First-principles data

When neutral Vac<sub>Se</sub> (site 2 of 5) in Cu<sub>4</sub>Y<sub>4</sub>K<sub>2</sub>Se<sub>9</sub> in C2/m (vs. pure elements, 38 atoms/cell) is calculated with r2SCAN+SOC (remark: doubtful: it includes the strain energy of another functional's geometry), the ΔE<sub>f</sub> is 3.69 eV.
When neutral Y<sub>Bi</sub> in BiYO<sub>2</sub>F<sub>2</sub> in P-4m2 (vs. pure elements, 24 atoms/cell) is calculated with vdW-DF2 (remark: doubtful: it includes the strain energy of another functional's geometry), the ΔE<sub>f</sub> is -7.09 eV.
When neutral Vac<sub>Mn</sub> (site 1 of 2) in Mn<sub>3</sub>RuS<sub>6</sub> in R-3 (vs. pure elements, 30 atoms/cell) is calculated with PET-OMat-S (machine-learned potential) (remark: not the ground state), the ΔE<sub>f</sub> is 1.99 eV.
When neutral Sn<sub>S</sub> in Sn<sub>2</sub>CuSeS<sub>3</sub> in R-3m (vs. pure elements, 28 atoms/cell) is calculated with mBEEF (remark: doubtful: it includes the strain energy of another functional's geometry), the ΔE<sub>f</sub> is 1.27 eV.
When a neutral O vacancy (site 4 of 10) in Li6CuB4O10 in P1 (42-atom cell, from the pure elements) is calculated with HSE06 (remark: doubtful: it includes the strain energy of another functional's geometry), the ΔE<sub>f</sub> is 5.61 eV.
When neutral In<sub>Ga</sub> (next to 1 In and 3 S) in ordered In<sub>0.75</sub>Ga<sub>0.25</sub>Se<sub>0.5</sub>S<sub>0.5</sub> in Pm (vs. pure elements, 32 atoms/cell) is calculated with r2SCAN+rVV10 (remark: doubtful: it includes the strain energy of another functional's geometry), the ΔE<sub>f</sub> is -0.08 eV.
We ran r2SCAN on neutral Vac<sub>O</sub> (6-fold site) in A-type Pm<sub>2</sub>O<sub>3</sub> (supercell of 30 atoms, under oxygen-rich conditions) and found that its ΔE<sub>f</sub> is 6.63 eV.
We ran r2SCAN on neutral Vac<sub>Pb</sub> in Sn<sub>2</sub>CdPbTe<sub>4</sub> in P2/m (vs. pure elements, 32 atoms/cell) and found that its ΔE<sub>f</sub> is 1.25 eV.
When neutral Sn<sub>Al</sub> in Sn<sub>2</sub>Al<sub>2</sub>Ba in I4/mmm (vs. pure elements, 25 atoms/cell) is calculated with PET-OMat-S (machine-learned potential), the ΔE<sub>f</sub> is 0.30 eV.
We ran HSE06 on neutral H<sub>i</sub> in TaTi<sub>2</sub>B<sub>6</sub> in P-31m (vs. pure elements, 27 atoms/cell) (remark: doubtful: it includes the strain energy of another functional's geometry) and found that its ΔE<sub>f</sub> is 2.15 eV.
When neutral Mo<sub>Se</sub> (site 3 of 6) in MoWTaSe<sub>6</sub> in Cm (vs. pure elements, 27 atoms/cell) is calculated with r2SCAN+rVV10, the ΔE<sub>f</sub> is 4.20 eV.
When neutral Cu<sub>i</sub> in Zn<sub>2</sub>Cu<sub>2</sub>La in I4/mmm (vs. pure elements, 25 atoms/cell) is calculated with HSE06 (remark: doubtful: it includes the strain energy of another functional's geometry), the ΔE<sub>f</sub> is 0.86 eV.
We ran r2SCAN on neutral Sb<sub>P</sub> in Sr<sub>4</sub>SbP<sub>2</sub> in I-42d (vs. pure elements, 28 atoms/cell) and found that its ΔE<sub>f</sub> is 0.02 eV.
When neutral Yb<sub>Cu</sub> in Al<sub>8</sub>Cu<sub>4</sub>Yb in Immm (vs. pure elements, 26 atoms/cell) is calculated with r2SCAN (remark: doubtful), the ΔE<sub>f</sub> is 3.11 eV.
When neutral Ti<sub>Pd</sub> (site 3 of 5) in ordered Zr<sub>0.5</sub>Ti<sub>0.5</sub>Pd<sub>7</sub> in P4/mmm (vs. pure elements, 32 atoms/cell) is calculated with PBEsol, the ΔE<sub>f</sub> is -2.36 eV.
We ran mBEEF on neutral Hf<sub>Fe</sub> (site 2 of 3) in NiFe<sub>5</sub>Hf<sub>6</sub> in Immm (vs. pure elements, 24 atoms/cell) (remark: doubtful: it includes the strain energy of another functional's geometry) and found that its ΔE<sub>f</sub> is 2.75 eV.
When a neutral As vacancy (site 4 of 4) in InAl5As6 in R3 (24-atom cell, from the pure elements) is calculated with r2SCAN, the ΔE<sub>f</sub> is 3.97 eV.
When neutral Vac<sub>La</sub> (site 1 of 3) in Y<sub>3</sub>La<sub>5</sub>S<sub>8</sub> in R-3m (vs. pure elements, 32 atoms/cell) is calculated with r2SCAN, the ΔE<sub>f</sub> is 2.22 eV.
When neutral Al<sub>Sb</sub> (site 1 of 3) in ordered In<sub>0.4</sub>Al<sub>0.6</sub>Sb in I-4m2 (vs. pure elements, 30 atoms/cell) is calculated with r2SCAN, the ΔE<sub>f</sub> is 2.82 eV.
We ran vdW-DF2 on neutral Cu<sub>Au</sub> in Sn<sub>4</sub>Cu<sub>3</sub>Au in P-3m1 (vs. pure elements, 48 atoms/cell) (remark: doubtful: it includes the strain energy of another functional's geometry) and found that its ΔE<sub>f</sub> is -0.20 eV.
When neutral Ir<sub>Sn</sub> (site 2 of 3) in Sn<sub>4</sub>AgIr<sub>3</sub>Sr<sub>2</sub> in P-4m2 (vs. pure elements, 30 atoms/cell) is calculated with mBEEF (remark: doubtful: it includes the strain energy of another functional's geometry), the ΔE<sub>f</sub> is 1.98 eV.
When neutral Sn<sub>S</sub> (site 1 of 2) in ordered SnS<sub>0.5</sub>Se<sub>1.5</sub> in P3m1 (vs. pure elements, 36 atoms/cell) is calculated with r2SCAN+D3(BJ), the ΔE<sub>f</sub> is 1.99 eV.
When neutral Pt<sub>V</sub> in PtV<sub>3</sub>Hf<sub>2</sub> in R-3m (vs. pure elements, 24 atoms/cell) is calculated with PET-MAD-S 1.6 (machine-learned potential), the ΔE<sub>f</sub> is -2.15 eV.
When neutral O<sub>i</sub> in ZnNi<sub>6</sub>Mn in P-6m2 (vs. pure elements, 24 atoms/cell) is calculated with HSE06 (remark: doubtful: it includes the strain energy of another functional's geometry), the ΔE<sub>f</sub> is 0.12 eV.
We ran r2SCAN+SOC on neutral Vac<sub>Ca</sub> in ZnCaGe in P6<sub>3</sub>/mmc (vs. pure elements, 24 atoms/cell) and found that its ΔE<sub>f</sub> is 3.49 eV.
When a neutral Ge vacancy (site 1 of 4) in Y4Ge7 in P21 (44-atom cell, Y-rich) is calculated with PBEsol (remark: doubtful: a reported test of magnetic order or of stability may not show what is said of it), the ΔE<sub>f</sub> is -0.96 eV.
When neutral Ga<sub>Ir</sub> (8-fold site) in Ga<sub>2</sub>Ir<sub>3</sub>La<sub>3</sub> in P2<sub>1</sub>/m (vs. pure elements, 32 atoms/cell) is calculated with r2SCAN+SOC (remark: doubtful: it includes the strain energy of another functional's geometry), the ΔE<sub>f</sub> is 0.45 eV.
We ran PBEsol on neutral Vac<sub>Cu</sub> (4-fold site) in BiCu<sub>7</sub>O<sub>12</sub> in Im-3 (vs. pure elements, 40 atoms/cell) and found that its ΔE<sub>f</sub> is 4.49 eV.
We ran AM05 on neutral Vac<sub>Nb</sub> (site 6 of 6) in ordered NbAs<sub>0.25</sub>P<sub>0.75</sub> in Pmm2 (vs. pure elements, 32 atoms/cell) (remark: doubtful: it includes the strain energy of another functional's geometry) and found that its ΔE<sub>f</sub> is 4.82 eV.
When a neutral Y vacancy (6-fold site) in Y4TeSe2 in R-3m (28-atom cell, from the pure elements) is calculated with r2SCAN, the ΔE<sub>f</sub> is 0.92 eV.
We ran LDA on neutral Vac<sub>Ag</sub> in AgAu<sub>2</sub>PdCa<sub>4</sub> in R-3m (vs. pure elements, 32 atoms/cell) (remark: doubtful: it includes the strain energy of another functional's geometry) and found that its ΔE<sub>f</sub> is 0.79 eV.
When neutral Vac<sub>In</sub> (site 1 of 2) in Ga<sub>3</sub>In<sub>2</sub>BAs<sub>6</sub> in Pmm2 (vs. pure elements, 24 atoms/cell) is calculated with r2SCAN, the ΔE<sub>f</sub> is 2.80 eV.